Simulation summary

Formula, Symmetry, Case, Functional, Remark, Result, observed
trigonal SnReS2Se2, "P3m1, trigonal", -, PBE+D3(BJ), -, electronic density of states near the Fermi level (within about 0.2 eV) 0.464 states/eV per atom, -
ReSSe, -, sheet, r2SCAN meta-GGA, "doubtful: the run may have ended in a false, metastable or unconverged electronic or spin state", electronic density of states near the Fermi level (within about 0.2 eV) 0.974 states/eV per atom; average in-plane Young's modulus of the sheet 57.00 N/m, -
Fe2RuCd, Fm-3m, -, GGA-PBEsol, -, electronic density of states near the Fermi level (within about 0.2 eV) 1.279 states/eV per atom; avg. Fermi velocity v_F 1.873 10⁵ m/s; spin polarization near the Fermi level -57.88 %; largest on-site spin moment 2.734 μ_B, -
hexagonal ZnGeN2, "P-6m2, hexagonal", lattice fixed to that of ZnSiN2, vdW-DF, -, electronic density of states near the Fermi level (within about 0.2 eV) 0.321 states/eV per atom; avg. Fermi velocity v_F 3.335 10⁵ m/s, -
rhombohedral Li4CoCuIn2, "R3m, rhombohedral", -, GGA-PBE, -, electronic density of states near the Fermi level (within about 0.2 eV) 0.557 states/eV per atom; spin polarization near the Fermi level -30.83 %; largest on-site spin moment 0.588 μ_B, -
beta-Cr2N, P-31m, -, DFT-LDA, -, electronic density of states near the Fermi level (within about 0.2 eV) 1.014 states/eV per atom, -
full-Heusler MnCo2Si, -, -, GGA-PBE, -, electronic density of states near the Fermi level (within about 0.2 eV) 0.318 states/eV per atom; avg. Fermi velocity v_F 4.982 10⁵ m/s; spin polarization near the Fermi level 99.86 %; largest on-site spin moment 2.903 μ_B, "ordered moment 3.57 μB (Heusler, for Mn)"
tetragonal La2ZnTiO6, "P4/mmm, tetragonal", -, GGA-PBE, -, electronic density of states near the Fermi level (within about 0.2 eV) 0.052 states/eV per atom, -
tetragonal CeAsP, "P4/nmm, tetragonal", -, PBE+D3, doubtful, electronic density of states near the Fermi level (within about 0.2 eV) 0.551 states/eV per atom, -
cubic FePd, "Pm-3m, cubic", -, GGA-PBEsol, not the ground state, electronic density of states near the Fermi level (within about 0.2 eV) 1.457 states/eV per atom; avg. Fermi velocity v_F 2.797 10⁵ m/s; spin polarization near the Fermi level -84.25 %; elastic tensor component C11 130.2 GPa; elastic tensor component C12 210.6 GPa; elastic tensor component C44 84.89 GPa, -
rhombohedral Hf4ZrCN4, "R3m, rhombohedral", uniaxially strained by +2.4% along [1-100], LDA (VWN), -, electronic density of states near the Fermi level (within about 0.2 eV) 0.305 states/eV per atom, -
monoclinic ZnTi2P2Cl2, "Cm, monoclinic", -, GGA-PBE, -, electronic density of states near the Fermi level (within about 0.2 eV) 0.655 states/eV per atom, -